{"formula": "Sn_Ta in a-Ta₄₀W₃₅Si₂₅", "case": "average over sites", "xc": "PBEsol on r2SCAN geometries", "remark": "not checked against measurements; a learned potential made the glass; only 2 sites gave a value", "substitution energy (against bulk Sn and bulk Ta) [eV]": 1.80}
{"formula": "unpassivated silicon (100) in the p(2×2) tilted-dimer structure", "case": "Cl atom (in Cl4Ta; bonded to Ta, and to Si of the surface) of reacted TaCl5 (split into Cl4Ta (on Si) and Cl (on Si)), at a coverage of 0.85/nm²", "xc": "HSE06 ΔSCF on r2SCAN+rVV10 geometries", "remark": "not checked against measurements; other products may be lower", "core-level Cl 2p3/2 binding-energy shift (relative to Cl bonded to Ta in gaseous TaCl5, a mean over 5 such atoms) [eV]": -1.35}
{"formula": "Cu", "sg": "Fm-3m", "case": "cleavage through a sheet of S on Cu sites in the (111) plane, 18.09 S per nm² or 1 per primitive cell of the plane, neutral cell, cut between atomic planes 2.06 Å apart", "xc": "PBEsol on rescaled r2SCAN geometries", "remark": "the same calculation in r2SCAN missed its lab check", "change in the relaxed work of separation per S atom (its segregation energy from the crystal to the new surface, negative if it embrittles) [eV]": -0.76, "relative change in the relaxed work of separation (from the pure crystal's) [%]": -67.5}
{"formula": "V_Si + 4 H near the Si₃N₄/Si(001) interface", "case": "1.2 Å deep in Si, measured from interface 1", "xc": "HSE06 hybrid DFT", "remark": "one site in one model; this method missed its lab check", "isotropic Si-29 hyperfine coupling of the atom with the most spin (charge state +1) [MHz]": -145.8}
{"formula": "dissociation of adsorbed MoOBr₂ into adsorbed MoBr₂ and O on Mo/Si-terminated tetragonal MoSi₂(110)", "xc": "harmonic transition-state theory on RPBE//rev-vdW-DF2", "log10 of the forward rate constant in s⁻¹ (200 °C)": 4.8, "log10 of the forward rate constant in s⁻¹ (300 °C)": 6.3, "log10 of the forward rate constant in s⁻¹ (400 °C)": 7.3, "log10 of the backward rate constant in s⁻¹ (300 °C, per site at unit coverages)": 7.2}
{"formula": "one Pb atom on a free-standing graphene membrane with a F-terminated nanopore made by removing one six-membered ring, with 6 rim atoms bearing one F each", "case": "as adsorbed, periodic sheet model with 72 atoms", "xc": "r2SCAN+rVV10", "work function (on the atom's side) [eV]": 4.05}
{"formula": "S_O substitutional defect near the interface of amorphous HfO₂ on 1L MoS₂", "case": "3-coordinated site (all Hf) in amorphous HfO₂, 5.5 Å away from interface 2", "xc": "HSE06+D3(BJ)", "remark": "one site in one model; not converged with the cell's size; its depth differs with its charge; this method missed its lab check; includes rebonding", "mass-weighted displacement ΔQ between the charge states (+2/0) [amu^½ Å]": 28.3}
{"formula": "HfZrO₄", "sg": "#65", "case": "Hf-site Ag (Ag(Hf))", "xc": "DD-RSH-CAM", "remark": "a further charge may be stable", "highest stable charge [e]": 1, "lowest stable charge [e]": -3}